strained cells' stresses (r2SCAN) run on K2AuSb (space group Cmcm) finished: longitudinal elastic constant supplied to AMSET = 30 GPa
strained cells' stresses (r2SCAN+U) run on RbCuO2 (space group Cmcm) finished: longitudinal elastic constant supplied to AMSET = 59 GPa
strained cells' stresses (r2SCAN+rVV10) run on Mg3CdTe4 (space group P-4m2) finished: longitudinal elastic constant supplied to AMSET = 57 GPa
strained cells' stresses (r2SCAN+rVV10) run on Mg3HgTe4 (space group I-42m), temperature: 600, bands: hse06, carriers: holes, doping: 19 finished: longitudinal elastic constant supplied to AMSET = 57 GPa
strained cells' stresses (r2SCAN+rVV10) run on chalcopyrite CdGeP2 finished: longitudinal elastic constant supplied to AMSET = 128 GPa
strained cells' stresses (r2SCAN+rVV10) run on Cs2SnSe3 (space group C2/m) finished: longitudinal elastic constant supplied to AMSET = 22 GPa
strained cells' stresses (r2SCAN) run on Hf3Ni3Sb4 (space group I-43d) finished: longitudinal elastic constant supplied to AMSET = 229 GPa
strained cells' stresses (r2SCAN) run on LaCdAsO (space group P4/nmm), temperature: 300, bands: hse06, carriers: holes, doping: 19 finished: longitudinal elastic constant supplied to AMSET = 119 GPa
strained cells' stresses (r2SCAN+rVV10) run on Ag2MgGeS4 (space group I-4) finished: longitudinal elastic constant supplied to AMSET = 83 GPa
strained cells' stresses (r2SCAN) run on Mg2SeS (space group P-4m2) finished: longitudinal elastic constant supplied to AMSET = 80 GPa
strained cells' stresses (r2SCAN+rVV10) run on sulvanite-type Cu3VTe4 (space group P-43m) finished: longitudinal elastic constant supplied to AMSET = 67 GPa
strained cells' stresses (r2SCAN+rVV10) run on CdInSbTe (space group Pmn21), temperature: 600, bands: hse06, carriers: electrons, doping: 19 finished: longitudinal elastic constant supplied to AMSET = 66 GPa
strained cells' stresses (r2SCAN+rVV10) run on AsSe2 (space group P21), temperature: 600, bands: hse06, carriers: electrons, doping: 19 finished: longitudinal elastic constant supplied to AMSET = 33 GPa
strained cells' stresses (r2SCAN+rVV10) run on In2Te2Se (space group Cc) finished: longitudinal elastic constant supplied to AMSET = 41 GPa
strained cells' stresses (r2SCAN) run on Sc4SeS5 (space group Cm), temperature: 600, bands: hse06, carriers: electrons, doping: 19 finished: longitudinal elastic constant supplied to AMSET = 116 GPa
strained cells' stresses (r2SCAN+rVV10) run on HfSnS3 (space group Pnma), temperature: 300, carriers: holes, doping: 19 finished: longitudinal elastic constant supplied to AMSET = 61 GPa
strained cells' stresses (r2SCAN+rVV10) run on TlIn5S6 (space group P21/m) finished: longitudinal elastic constant supplied to AMSET = 68 GPa
strained cells' stresses (r2SCAN+rVV10) run on Ga4Se3 (space group Pnnm) finished: longitudinal elastic constant supplied to AMSET = 72 GPa
strained cells' stresses (r2SCAN+rVV10) run on BeGeP2 (space group I-42d) finished: longitudinal elastic constant supplied to AMSET = 188 GPa
strained cells' stresses (r2SCAN+rVV10) run on CuHg2AlTe4 (space group I-4), temperature: 900, bands: hse06, carriers: electrons, doping: 19 finished: longitudinal elastic constant supplied to AMSET = 76 GPa
strained cells' stresses (r2SCAN) run on Bi3Mo2SbO12 (space group P1) finished: longitudinal elastic constant supplied to AMSET = 98 GPa
strained cells' stresses (r2SCAN+rVV10) run on HgZn4S5 (space group R3m) finished: longitudinal elastic constant supplied to AMSET = 114 GPa
strained cells' stresses (r2SCAN+rVV10) run on RbMg4P3 (space group R-3m) finished: longitudinal elastic constant supplied to AMSET = 86 GPa
strained cells' stresses (r2SCAN+D4) run on AuAsSe (space group Pca21) finished: longitudinal elastic constant supplied to AMSET = 66 GPa